- single gas-phase pair of neutral Ar atoms, lowest-energy state found, ratio of the interatomic potential to the unscreened nuclear repulsion: scalar-relativistic r2SCAN (remark: this method missed its lab check on noble gases' repulsion below 80 eV) Coulomb screening factor for atoms 2.8 Å apart 0.000144, Coulomb screening factor for atoms 3 Å apart 6.35e-05, Coulomb screening factor for atoms 3.25 Å apart 1.76e-05
- oxygen–platinum neutral-atom pair in isolation, lowest-energy state found, ratio of the interatomic potential to the unscreened nuclear repulsion: scalar-relativistic r2SCAN (remark: not checked against measurements) Coulomb screening factor for atoms 0.2 Å apart 0.217, Coulomb screening factor for atoms 0.25 Å apart 0.167, Coulomb screening factor for atoms 0.3 Å apart 0.130, Coulomb screening factor for atoms 0.35 Å apart 0.101, Coulomb screening factor for atoms 0.4 Å apart 0.0801, Coulomb screening factor for atoms 0.45 Å apart 0.0644
- sulfur–arsenic neutral-atom pair in isolation, lowest-energy state found, ratio of the interatomic potential to the unscreened nuclear repulsion: scalar-relativistic r2SCAN (remark: not checked against measurements) Coulomb screening factor for atoms 1.8 Å apart -0.000746, Coulomb screening factor for atoms 2 Å apart -0.00107
- an isolated pair of neutral He and Pt atoms, lowest electronic state found, the interaction energy over the bare nuclei's repulsion: scalar-relativistic r2SCAN (remark: not checked against measurements) Coulomb screening factor for atoms 0.1 Å apart 0.424, Coulomb screening factor for atoms 0.125 Å apart 0.361, Coulomb screening factor for atoms 0.15 Å apart 0.309, Coulomb screening factor for atoms 0.2 Å apart 0.227, Coulomb screening factor for atoms 0.25 Å apart 0.173, Coulomb screening factor for atoms 0.3 Å apart 0.137
- silicon–cobalt neutral-atom pair in isolation, lowest-energy state found, ratio of the interatomic potential to the unscreened nuclear repulsion: scalar-relativistic r2SCAN (remark: not checked against measurements) Coulomb screening factor for atoms 0.2 Å apart 0.266, Coulomb screening factor for atoms 0.25 Å apart 0.212, Coulomb screening factor for atoms 0.3 Å apart 0.166, Coulomb screening factor for atoms 0.35 Å apart 0.131, Coulomb screening factor for atoms 0.4 Å apart 0.105, Coulomb screening factor for atoms 0.45 Å apart 0.0845
- selenium–cadmium neutral-atom pair in isolation, lowest-energy state found, ratio of the interatomic potential to the unscreened nuclear repulsion: scalar-relativistic r2SCAN (remark: not checked against measurements) Coulomb screening factor for atoms 0.3 Å apart 0.126, Coulomb screening factor for atoms 0.35 Å apart 0.0993, Coulomb screening factor for atoms 0.4 Å apart 0.0803, Coulomb screening factor for atoms 0.45 Å apart 0.0640, Coulomb screening factor for atoms 0.5 Å apart 0.0508, Coulomb screening factor for atoms 0.6 Å apart 0.0337
- neon–scandium neutral-atom pair in isolation, lowest-energy state found, ratio of the interatomic potential to the unscreened nuclear repulsion: scalar-relativistic r2SCAN (remark: not checked against measurements) Coulomb screening factor for atoms 0.4 Å apart 0.128, Coulomb screening factor for atoms 0.45 Å apart 0.106, Coulomb screening factor for atoms 0.5 Å apart 0.0858, Coulomb screening factor for atoms 0.6 Å apart 0.0564, Coulomb screening factor for atoms 0.7 Å apart 0.0386, Coulomb screening factor for atoms 0.8 Å apart 0.0277
- strontium–platinum neutral-atom pair in isolation, lowest-energy state found, ratio of the interatomic potential to the unscreened nuclear repulsion: scalar-relativistic r2SCAN (remark: not checked against measurements) Coulomb screening factor for atoms 0.35 Å apart 0.0823, Coulomb screening factor for atoms 0.4 Å apart 0.0648, Coulomb screening factor for atoms 0.45 Å apart 0.0513, Coulomb screening factor for atoms 0.5 Å apart 0.0404, Coulomb screening factor for atoms 0.6 Å apart 0.0259, Coulomb screening factor for atoms 0.7 Å apart 0.0175